Relaxed structures from a DFT study of an N vacancy near the interface of SiO2 on the polar faces of Al0.25Ga0.75N

They can include metastable forms and reference structures, such as a clean host or a free molecule. Learned potentials proposed many of the starting structures, and made any amorphous part.

A periodic cell (Al20Ga59H6N74O73Si33, charge -3), relaxed in r2SCAN:
265
Lattice="11.4786 0 0 -0.4415 11.4701 0 0.8757 -0.6175 24.9292" pbc="T T T"
N 8.4 7.225 0.48
N 2.376 8.749 0.497
N 9.365 4.164 0.624
N 4.588 11.09 0.626
N 6.205 4.917 0.706
N 3.303 5.75 0.673
N 0.119 6.442 0.672
N 1.85 0.39 0.833
N 7.195 1.911 0.814
N 1.008 3.381 0.797
N 10.755 9.543 0.776
N 7.718 10.277 0.807
N 10.346 1.12 0.88
N 4.1 2.694 0.923
Ga 4.256 9.178 1.03
Ga 7.999 5.427 1.214
Ga 10.235 7.714 1.193
Al 1.089 10.013 1.187
Ga 6.764 0.091 1.333
Ga 3.701 0.839 1.312
Ga 8.985 2.392 1.35
Ga 11.122 4.691 1.295
Ga 1.896 7.022 1.275
Ga 6.99 8.476 1.319
Al 0.574 1.633 1.409
Ga 5.878 3.177 1.449
Ga 2.765 3.983 1.378
Al 5.01 6.188 1.37
Al 9.452 10.817 1.358
N 1.074 9.969 3.137
N 11.133 4.681 3.235
N 7.998 5.445 3.198
N 1.937 6.991 3.238
N 10.239 7.713 3.166
N 4.095 9.21 3.192
N 9.412 10.787 3.236
N 6.747 0.095 3.271
N 3.687 0.856 3.267
N 0.594 1.641 3.27
N 8.936 2.405 3.29
N 2.774 3.998 3.312
N 4.971 6.209 3.26
N 7.129 8.484 3.277
N 5.874 3.208 3.364
Ga 1.909 0.308 3.833
Ga 0.126 6.475 3.84
Al 2.367 8.757 3.823
Ga 10.757 9.498 3.803
Ga 10.286 1.115 3.865
Ga 7.172 1.876 3.931
Ga 4.086 2.651 3.916
Ga 0.998 3.431 3.905
Ga 9.356 4.205 3.883
Al 6.287 4.97 3.896
Al 3.224 5.739 3.891
Ga 8.481 7.222 3.859
Al 5.385 7.992 3.853
Ga 7.633 10.274 3.878
Ga 4.536 10.995 3.868
N 2.36 8.73 5.749
N 10.722 9.507 5.745
N 1.887 0.335 5.773
N 10.264 1.115 5.793
N 0.954 3.449 5.832
N 9.4 4.213 5.824
N 6.282 4.964 5.785
N 3.191 5.747 5.782
N 0.145 6.445 5.801
N 8.48 7.232 5.804
N 5.367 8.011 5.759
N 7.574 10.311 5.827
N 4.549 11.004 5.839
N 7.143 1.842 5.862
N 4.068 2.648 5.851
Al 6.711 0.085 6.44
Ga 3.648 0.832 6.448
Ga 0.561 1.62 6.416
Ga 8.935 2.398 6.418
Ga 2.738 3.957 6.444
Al 11.139 4.699 6.422
Al 1.886 6.986 6.391
Ga 10.26 7.737 6.414
Al 4.087 9.247 6.416
Ga 1.009 10.013 6.407
Ga 9.384 10.781 6.397
Ga 5.847 3.184 6.474
Ga 8.036 5.457 6.491
Ga 4.964 6.237 6.491
Ga 7.133 8.502 6.453
N 6.694 0.109 8.326
N 0.57 1.589 8.34
N 8.915 2.397 8.331
N 11.128 4.672 8.3
N 1.884 6.961 8.275
N 10.223 7.75 8.339
N 4.124 9.219 8.314
N 0.995 10.075 8.337
N 9.37 10.781 8.314
N 3.605 0.876 8.401
N 5.804 3.225 8.423
N 2.768 3.919 8.376
N 7.977 5.432 8.435
N 7.089 8.475 8.404
N 5.006 6.228 8.473
Ga 10.243 1.106 8.926
Al 4.06 2.665 8.941
Ga 0.086 6.477 8.916
Ga 7.595 10.284 8.948
Al 1.846 0.339 8.993
Ga 7.151 1.9 8.992
Ga 0.978 3.391 8.997
Ga 9.366 4.17 9.003
Ga 3.208 5.702 9.044
Ga 2.311 8.775 8.958
Ga 10.711 9.529 9.031
Ga 4.501 11.01 8.988
Al 6.268 4.948 9.133
Ga 8.469 7.234 9.064
Al 5.374 7.998 9.106
N 10.216 1.137 10.832
N 4.047 2.678 10.795
N 11.596 6.508 10.83
N 2.342 8.687 10.83
N 1.825 0.441 10.852
N 7.2 1.907 10.924
N 0.937 3.352 10.928
N 9.382 4.112 10.92
N 10.625 9.54 10.93
N 7.575 10.312 10.858
N 3.147 5.712 11.04
N 8.468 7.213 10.993
N 4.449 10.984 10.985
N 6.27 4.929 11.097
N 5.351 8.037 11.053
Al 1.835 7.01 11.229
Ga 3.59 0.888 11.251
Ga 9.345 10.822 11.414
Ga 6.684 0.121 11.492
Al 0.487 1.575 11.47
Al 8.949 2.37 11.533
Ga 11.162 4.711 11.479
Ga 5.785 3.079 11.579
Ga 2.696 3.87 11.647
Ga 7.178 8.539 11.615
Al 3.92 9.217 11.641
Ga 8.124 5.416 11.677
Ga 10.259 7.779 11.666
Ga 4.932 6.236 11.798
Ga 0.913 10.047 12.109
O 11.653 1.2 13.133
O 5.316 2.194 13.133
O 9.178 2.168 13.247
H 2.74 3.725 13.17
O 11.414 5.157 13.224
H 10.391 7.787 13.188
O 6.888 -0.096 13.258
O 3.333 8.969 13.273
O 8.722 5.312 13.399
O 7.562 8.926 13.376
O 4.982 6.21 13.652
O 9.071 11.093 13.687
Si 10.245 1.157 13.906
Si 7.513 10.418 13.964
Si 10.131 5.267 14.177
Si 5.391 2.399 14.716
Si 3.265 9.157 14.868
O 6.491 3.585 14.969
Si 4.369 6.325 15.136
O 4.253 10.409 15.096
O 3.884 2.737 15.225
O 10.264 4.02 15.211
O 10.197 6.551 15.214
O 3.125 5.258 15.272
O 10.645 1.481 15.452
O 3.773 7.775 15.502
O 6.969 10.45 15.502
O 5.898 1.172 15.64
O 1.28 3.231 15.642
Si 2.805 3.768 15.824
O 1.889 9.421 15.751
Si 5.494 11.051 15.88
Si 11.187 2.946 15.952
O 7.979 5.487 16.102
Si 7.323 3.993 16.278
O 5.413 6.178 16.4
Si 9.113 6.637 16.389
O 8.695 8.215 16.589
O 10.937 9.667 16.694
O 8.372 2.877 16.803
Si 1.012 9.357 17.111
O 3.061 3.817 17.408
Si 9.499 9.373 17.402
O 5.193 10.673 17.415
O 6.261 4.056 17.52
O 10.852 3.031 17.556
O 8.596 10.698 17.711
Si 5.824 5.579 17.853
O 9.687 6.221 17.852
O 1.058 7.927 17.937
Si 9.327 2.902 18.121
O 1.527 10.511 18.169
O 7.119 6.2 18.657
Si 3.219 4.629 18.77
O 4.534 5.582 18.818
Si 5.52 -0.336 18.941
O 9.903 8.872 18.896
O 9.177 1.54 18.964
O 1.936 5.586 18.977
Si 8.658 5.739 19.013
Si 8.579 0.049 19.06
O 4.563 0.974 19.069
O 8.866 4.126 19.098
O 7.008 0.132 19.34
Si 1.46 7.098 19.292
Si 1.749 -0.375 19.677
O 2.134 1.186 19.849
O 3.401 3.451 19.847
O 4.554 9.837 19.775
O 2.714 7.886 19.934
Si 3.606 1.866 20.043
O 11.252 10.868 20.097
Si 10.043 9.811 20.213
O 9.092 6.439 20.394
O 11.726 6.874 20.377
O 8.733 10.732 20.352
Si 3.365 9.177 20.662
O 2.211 10.31 20.761
Si 10.335 7.12 21.175
O 10.226 8.725 21.369
O 4.31 1.834 21.486
O 5.809 -0.268 22.138
O 3.777 8.726 22.15
Si 5.229 1.153 22.605
Si 6.013 7.305 22.64
O 10.133 6.524 22.7
O 5.339 4.464 23.098
O 11.446 4.272 23.207
O 1.655 7.251 23.169
O 10.234 1.897 23.328
O 6.33 2.081 23.344
O 8.747 4.05 23.297
O 1.541 0.637 23.375
O 2.685 4.538 23.422
O 4.246 6.743 23.412
O 8.569 8.355 23.408
O 7.305 6.237 23.454
Si 2.989 8.116 23.513
O 7.66 10.872 23.531
Ga 1.165 5.555 23.649
Ga 5.921 10.303 23.602
O 10.247 10.323 23.62
O 4.109 0.635 23.727
Si 10.181 3.449 23.734
Ga 6.959 3.896 23.668
Si 8.834 6.787 23.684
O 2.246 9.68 23.745
Ga 11.279 0.546 23.841
Si 4.102 5.15 23.801
O 5.895 8.489 23.869
Si 2.749 -0.199 23.995
Si 8.767 9.832 23.975
H 8.018 1.268 24.719
H 1.937 2.794 24.702
H 11.595 8.983 24.681
H 5.079 2.106 24.838

A periodic cell (Al20Ga59H6N74O73Si33, charge -2, net moment 1 μB), relaxed in r2SCAN:
265
Lattice="11.4786 0 0 -0.4415 11.4701 0 0.8757 -0.6175 24.9292" pbc="T T T"
N 8.559 7.188 0.449
N 2.141 8.858 0.392
N 4.577 10.934 0.585
N 9.338 4.179 0.68
N 6.134 5.05 0.72
N 3.178 5.661 0.721
N 0.119 6.471 0.699
N 7.141 1.95 0.844
N 10.701 9.614 0.836
N 7.764 10.386 0.772
N 1.83 0.426 0.865
N 10.322 1.163 0.921
N 0.961 3.401 0.852
N 4.087 2.688 0.975
Ga 7.043 8.543 1.049
Ga 7.965 5.469 1.216
Ga 10.265 7.754 1.233
Ga 6.727 0.091 1.306
Ga 3.731 0.797 1.301
Ga 11.094 4.73 1.319
Ga 1.872 7.058 1.256
Ga 4.061 9.008 1.3
Al 0.996 10.081 1.299
Ga 8.94 2.414 1.384
Ga 2.716 3.953 1.433
Al 4.814 6.351 1.397
Al 9.427 10.883 1.424
Al 0.539 1.667 1.466
Ga 5.844 3.267 1.468
N 7.048 8.505 3.121
N 7.959 5.476 3.209
N 10.206 7.75 3.201
N 1.023 10.008 3.206
N 6.697 0.122 3.265
N 3.661 0.883 3.277
N 0.557 1.664 3.324
N 8.902 2.434 3.326
N 11.101 4.716 3.269
N 4.918 6.224 3.309
N 1.9 7.041 3.257
N 9.364 10.82 3.289
N 5.843 3.243 3.386
N 2.73 4.015 3.364
N 4.002 9.296 3.352
Ga 8.411 7.269 3.815
Al 5.328 8.021 3.825
Ga 10.7 9.529 3.846
Ga 7.563 10.275 3.841
Ga 1.89 0.351 3.872
Ga 10.243 1.148 3.906
Ga 7.134 1.9 3.934
Ga 4.057 2.681 3.928
Ga 0.955 3.461 3.941
Ga 9.317 4.245 3.895
Al 6.244 5.007 3.905
Al 3.18 5.769 3.916
Ga 0.093 6.508 3.862
Al 2.299 8.787 3.91
Ga 4.5 11.056 3.927
N 1.865 0.363 5.816
N 10.234 1.139 5.835
N 9.368 4.242 5.846
N 6.253 4.988 5.806
N 3.15 5.775 5.818
N 0.111 6.47 5.836
N 8.436 7.269 5.787
N 5.343 8.04 5.761
N 2.309 8.751 5.823
N 10.686 9.535 5.787
N 7.532 10.325 5.815
N 7.114 1.863 5.877
N 4.042 2.672 5.876
N 0.921 3.471 5.872
N 4.523 11.044 5.898
Ga 0.532 1.646 6.442
Ga 8.901 2.428 6.43
Al 11.105 4.722 6.441
Al 1.848 7.003 6.431
Ga 10.214 7.756 6.415
Al 4.061 9.272 6.422
Ga 0.969 10.044 6.434
Ga 9.334 10.803 6.4
Al 6.691 0.109 6.457
Ga 3.626 0.867 6.479
Ga 5.824 3.208 6.483
Ga 2.712 3.98 6.457
Ga 8.004 5.491 6.489
Ga 4.938 6.266 6.488
Ga 7.097 8.525 6.46
N 8.896 2.414 8.349
N 11.108 4.689 8.325
N 1.859 6.98 8.326
N 4.099 9.234 8.342
N 9.339 10.797 8.331
N 6.683 0.125 8.351
N 3.588 0.899 8.444
N 0.555 1.604 8.377
N 5.789 3.241 8.445
N 2.748 3.936 8.399
N 7.959 5.455 8.447
N 10.19 7.768 8.356
N 7.065 8.494 8.425
N 0.967 10.097 8.375
N 4.987 6.248 8.488
Ga 10.219 1.122 8.937
Ga 11.527 6.491 8.928
Ga 2.292 8.794 8.943
Al 1.836 0.363 8.99
Ga 7.137 1.917 9.011
Al 4.048 2.692 8.959
Ga 0.961 3.412 9.012
Ga 9.342 4.187 9.011
Ga 10.67 9.545 9.012
Ga 7.572 10.297 8.972
Ga 4.494 11.03 8.997
Al 6.253 4.965 9.139
Ga 3.199 5.712 9.05
Ga 8.439 7.248 9.08
Al 5.356 8.012 9.12
N 10.214 1.14 10.846
N 4.031 2.702 10.82
N 11.568 6.519 10.846
N 1.833 0.394 10.889
N 7.199 1.915 10.947
N 9.373 4.119 10.93
N 2.277 8.742 10.862
N 10.645 9.565 10.948
N 7.579 10.313 10.887
N 0.936 3.341 10.952
N 8.458 7.233 11.02
N 4.448 10.999 11.003
N 6.263 4.939 11.112
N 3.134 5.743 11.052
N 5.315 8.056 11.08
Al 1.807 7.01 11.219
Ga 3.619 0.917 11.273
Ga 6.689 0.134 11.528
Al 0.474 1.572 11.49
Al 8.95 2.379 11.549
Ga 11.148 4.707 11.49
Ga 9.33 10.841 11.464
Ga 5.784 3.087 11.605
Ga 7.157 8.548 11.646
Ga 2.684 3.896 11.673
Ga 8.118 5.422 11.695
Ga 10.243 7.775 11.695
Al 3.916 9.255 11.669
Ga 0.951 10.051 11.705
Ga 4.926 6.239 11.813
O 11.676 1.096 13.134
O 5.331 2.134 13.132
H 2.746 3.765 13.194
O 11.434 5.158 13.227
H 10.434 7.862 13.211
O 6.891 -0.111 13.29
O 9.228 2.16 13.255
O 3.221 9.138 13.274
O 8.749 5.299 13.403
O 7.545 8.912 13.41
O 4.993 6.205 13.658
O 9.075 11.072 13.681
Si 10.269 1.128 13.92
Si 7.51 10.403 14.003
Si 10.155 5.25 14.19
Si 5.409 2.34 14.723
Si 3.259 9.176 14.885
O 6.51 3.534 14.956
Si 4.366 6.305 15.14
O 3.886 2.671 15.182
O 10.301 4.004 15.22
O 10.216 6.545 15.206
O 4.34 10.323 15.173
O 3.163 5.201 15.286
O 3.681 7.732 15.42
O 10.675 1.461 15.457
O 7.016 10.456 15.553
O 5.899 1.132 15.685
O 1.307 3.201 15.676
O 1.89 9.484 15.74
Si 2.844 3.709 15.833
Si 11.21 2.925 15.976
Si 5.536 11.019 15.978
O 7.989 5.478 16.074
Si 7.347 3.977 16.258
O 5.409 6.228 16.414
Si 9.129 6.625 16.381
O 8.728 8.204 16.596
O 10.967 9.669 16.718
O 8.392 2.866 16.801
Si 1.05 9.385 17.123
O 3.175 3.728 17.4
Si 9.53 9.355 17.425
O 6.278 4.065 17.485
O 5.234 10.639 17.514
O 10.862 2.999 17.573
Si 5.858 5.585 17.845
O 9.715 6.183 17.83
O 8.623 10.671 17.752
O 1.16 7.948 17.922
Si 9.332 2.877 18.134
O 1.59 10.536 18.164
Si 3.284 4.575 18.748
O 7.159 6.195 18.653
O 4.589 5.542 18.832
O 2.002 5.549 18.852
O 9.948 8.839 18.907
O 9.17 1.52 18.98
Si 8.697 5.722 19.009
Si 5.571 -0.423 19.069
Si 8.622 0.011 19.114
O 8.878 4.107 19.104
O 4.617 0.888 19.204
Si 1.567 7.056 19.232
O 7.061 0.048 19.442
Si 1.819 -0.413 19.696
O 3.427 3.414 19.844
O 2.197 1.138 19.945
O 2.826 7.781 19.939
O 4.63 9.73 19.908
Si 3.656 1.843 20.114
O 11.313 10.85 20.077
Si 10.122 9.784 20.221
O 11.825 6.814 20.291
O 9.172 6.432 20.372
O 8.815 10.703 20.391
Si 3.4 9.061 20.748
O 2.246 10.196 20.748
Si 10.462 7.088 21.1
O 10.368 8.681 21.347
O 4.341 1.915 21.563
O 5.746 -0.241 22.155
O 3.62 8.549 22.295
O 10.357 6.441 22.615
Si 5.257 1.193 22.659
O 6.256 8.627 22.939
O 5.319 4.279 23.137
O 2.864 5.244 23.211
O 7.637 6.287 23.226
O 1.323 7.488 23.237
O 10.205 1.947 23.346
O 6.44 2.021 23.39
O 8.788 4.089 23.354
O 11.572 4.236 23.357
O 8.167 -0.564 23.507
O 1.559 0.987 23.516
O 8.934 8.379 23.469
O 1.999 9.986 23.549
Ga 5.99 10.3 23.54
O 10.342 10.445 23.526
Si 2.559 8.453 23.559
Ga 6.992 3.834 23.698
Ga 1.144 5.701 23.669
Si 9.152 6.788 23.652
O 4.128 0.723 23.797
Si 10.217 3.48 23.798
Ga 11.293 0.654 23.88
Si 4.294 5.227 23.889
Si 6.58 7.387 23.856
Si 8.888 9.92 23.94
Si 2.704 0.017 24.047
O 5.154 6.629 24.042
H 7.977 1.318 24.747
H 11.535 9.065 24.741
H 1.852 2.742 24.758
H 5.03 2.133 24.893

A periodic cell (Al20Ga59H6N74O73Si33, charge -2, net moment 1 μB), relaxed in r2SCAN:
265
Lattice="11.4786 0 0 -0.4415 11.4701 0 0.8757 -0.6175 24.9292" pbc="T T T"
N 2.201 8.832 0.36
N 8.489 7.201 0.502
N 4.608 10.978 0.509
N 9.35 4.179 0.669
N 6.175 4.935 0.746
N 3.261 5.692 0.652
N 0.136 6.451 0.676
N 1.842 0.402 0.841
N 7.181 1.917 0.846
N 0.994 3.397 0.824
N 10.727 9.581 0.834
N 7.799 10.37 0.824
N 10.349 1.16 0.914
N 4.1 2.661 0.94
Ga 4.253 9.015 0.995
Ga 7.976 5.445 1.248
Ga 1.916 7.044 1.216
Ga 10.27 7.726 1.216
Ga 6.751 0.068 1.291
Ga 3.74 0.775 1.254
Ga 11.117 4.71 1.311
Ga 7.116 8.539 1.308
Al 1.04 10.051 1.266
Al 0.573 1.659 1.44
Ga 8.969 2.405 1.384
Ga 2.759 3.96 1.384
Al 4.935 6.229 1.407
Al 9.472 10.877 1.43
Ga 5.866 3.183 1.484
N 3.705 0.838 3.243
N 8 5.452 3.233
N 1.952 7.002 3.215
N 10.257 7.72 3.193
N 4.109 9.208 3.186
N 1.083 9.974 3.177
N 6.747 0.091 3.258
N 0.606 1.646 3.301
N 8.941 2.411 3.327
N 2.779 3.992 3.325
N 11.138 4.691 3.258
N 4.971 6.188 3.309
N 7.16 8.5 3.293
N 9.429 10.807 3.297
N 5.878 3.203 3.395
Ga 1.933 0.32 3.843
Ga 0.148 6.484 3.842
Al 5.403 7.984 3.832
Al 2.389 8.751 3.825
Ga 10.761 9.501 3.835
Ga 10.297 1.135 3.902
Ga 7.173 1.865 3.936
Ga 4.089 2.638 3.91
Ga 1.005 3.441 3.918
Ga 9.36 4.216 3.901
Al 6.288 4.966 3.917
Al 3.226 5.738 3.898
Ga 8.494 7.227 3.875
Ga 7.635 10.288 3.892
Ga 4.548 10.987 3.862
N 1.903 0.338 5.791
N 10.279 1.121 5.831
N 9.41 4.216 5.849
N 6.293 4.961 5.811
N 3.192 5.747 5.799
N 0.159 6.447 5.819
N 8.492 7.234 5.828
N 5.382 8.013 5.761
N 2.373 8.728 5.763
N 10.733 9.508 5.778
N 7.583 10.317 5.849
N 7.152 1.837 5.878
N 4.075 2.643 5.859
N 0.963 3.449 5.852
N 4.561 11.003 5.853
Ga 0.577 1.625 6.43
Ga 8.94 2.402 6.43
Ga 2.749 3.954 6.445
Al 11.149 4.7 6.432
Al 1.895 6.985 6.402
Ga 10.27 7.733 6.423
Al 4.104 9.245 6.414
Ga 1.024 10.015 6.404
Ga 9.39 10.785 6.406
Al 6.721 0.085 6.452
Ga 3.666 0.831 6.452
Ga 5.856 3.179 6.476
Ga 8.045 5.458 6.503
Ga 4.975 6.24 6.484
Ga 7.142 8.504 6.457
N 6.706 0.106 8.347
N 8.926 2.394 8.35
N 11.142 4.669 8.318
N 1.893 6.964 8.302
N 4.13 9.216 8.331
N 9.378 10.778 8.334
N 3.619 0.875 8.421
N 0.59 1.586 8.367
N 5.816 3.22 8.436
N 2.777 3.916 8.387
N 10.23 7.749 8.36
N 7.096 8.475 8.423
N 1.006 10.076 8.352
N 7.99 5.432 8.455
N 5.018 6.229 8.482
Ga 10.254 1.105 8.934
Al 4.075 2.669 8.944
Ga 0.088 6.47 8.923
Ga 2.324 8.774 8.932
Al 1.869 0.341 8.977
Ga 7.162 1.9 9.006
Ga 0.992 3.391 9.009
Ga 9.376 4.167 9.011
Ga 3.226 5.694 9.036
Ga 10.711 9.527 9.006
Ga 7.604 10.279 8.962
Ga 4.518 11.01 8.992
Al 6.279 4.944 9.135
Ga 8.472 7.231 9.075
Al 5.385 7.995 9.114
N 10.236 1.126 10.842
N 4.05 2.684 10.803
N 11.597 6.5 10.842
N 2.299 8.723 10.849
N 1.855 0.377 10.88
N 7.215 1.903 10.944
N 9.396 4.105 10.93
N 10.671 9.55 10.942
N 7.603 10.299 10.879
N 0.956 3.324 10.951
N 3.156 5.725 11.036
N 8.481 7.222 11.015
N 4.467 10.983 10.996
N 6.279 4.923 11.106
N 5.334 8.046 11.074
Al 1.833 6.994 11.214
Ga 3.641 0.903 11.271
Ga 6.711 0.116 11.512
Al 0.495 1.553 11.493
Al 8.968 2.365 11.542
Ga 11.17 4.691 11.496
Ga 9.354 10.825 11.455
Ga 5.797 3.072 11.601
Ga 7.178 8.535 11.641
Ga 2.708 3.879 11.661
Ga 8.134 5.409 11.684
Ga 10.268 7.759 11.688
Al 3.929 9.243 11.669
Ga 0.975 10.034 11.701
Ga 4.943 6.227 11.798
O 11.684 1.074 13.136
O 5.297 2.152 13.134
O 9.24 2.15 13.247
H 2.77 3.752 13.182
O 11.422 5.158 13.234
H 10.454 7.849 13.205
O 6.895 -0.107 13.277
O 3.191 9.146 13.264
O 8.735 5.303 13.4
O 7.542 8.91 13.407
O 4.977 6.219 13.641
O 9.074 11.063 13.69
Si 10.274 1.115 13.92
Si 7.504 10.401 13.999
Si 10.138 5.257 14.191
Si 5.383 2.366 14.725
O 6.486 3.559 14.946
Si 3.226 9.193 14.88
Si 4.339 6.321 15.117
O 4.303 10.352 15.141
O 3.873 2.7 15.224
O 10.268 4.007 15.216
O 10.193 6.55 15.211
O 3.132 5.221 15.253
O 3.661 7.749 15.403
O 10.666 1.464 15.456
O 6.982 10.454 15.541
O 5.89 1.151 15.663
O 1.278 3.213 15.653
Si 2.806 3.742 15.832
O 1.869 9.486 15.766
Si 5.505 11.036 15.95
Si 11.185 2.935 15.97
O 7.96 5.497 16.073
Si 7.311 4 16.256
O 5.38 6.241 16.389
Si 9.101 6.642 16.382
O 8.698 8.222 16.592
O 10.93 9.683 16.713
O 8.354 2.889 16.799
Si 1.006 9.397 17.14
O 3.071 3.812 17.409
Si 9.494 9.376 17.424
O 6.226 4.085 17.474
O 5.177 10.674 17.482
O 10.831 3.02 17.566
O 8.587 10.696 17.736
Si 5.806 5.607 17.828
O 9.673 6.21 17.839
O 1.087 7.968 17.96
Si 9.301 2.903 18.126
O 1.522 10.563 18.177
O 7.105 6.214 18.634
Si 3.22 4.635 18.768
O 4.528 5.6 18.806
O 9.906 8.873 18.913
Si 5.517 -0.374 19.032
O 9.145 1.544 18.97
O 1.938 5.597 18.953
Si 8.639 5.743 19.002
Si 8.575 0.043 19.09
O 8.837 4.13 19.096
O 4.559 0.934 19.182
Si 1.462 7.1 19.303
O 7.01 0.1 19.388
Si 1.751 -0.345 19.695
O 3.416 3.463 19.845
O 4.563 9.773 19.847
O 2.124 1.215 19.897
O 2.7 7.867 20.003
Si 3.601 1.884 20.103
O 11.26 10.869 20.115
Si 10.053 9.812 20.235
O 11.704 6.851 20.349
O 9.062 6.456 20.377
O 8.748 10.738 20.377
Si 3.341 9.163 20.732
O 2.221 10.33 20.761
Si 10.323 7.111 21.155
O 10.236 8.712 21.378
O 4.276 1.918 21.561
O 5.783 -0.205 22.051
O 3.605 8.725 22.277
Si 5.22 1.172 22.619
O 10.126 6.479 22.665
O 6.209 8.655 22.686
O 5.335 4.223 23.142
O 1.473 7.327 23.148
O 11.459 4.265 23.265
O 2.733 4.756 23.273
O 10.149 1.942 23.366
O 6.398 1.968 23.401
O 8.731 4.136 23.361
O 4.665 6.637 23.437
Ga 6.007 10.304 23.43
O 1.532 0.931 23.486
O 7.338 6.347 23.531
Si 2.59 8.406 23.533
O 8.747 8.385 23.516
O 8.167 -0.556 23.552
O 1.882 9.892 23.607
O 10.319 10.411 23.565
O 4.108 0.608 23.733
Ga 6.97 3.764 23.739
Ga 1.155 5.59 23.655
Si 8.928 6.808 23.731
Si 6.071 7.431 23.674
Si 10.16 3.49 23.784
Si 4.193 5.107 23.782
Ga 11.261 0.641 23.87
Si 2.667 -0.054 24.016
Si 8.862 9.901 23.992
H 8.013 1.28 24.75
H 1.893 2.757 24.728
H 11.548 9.06 24.743
H 5.093 2.1 24.859
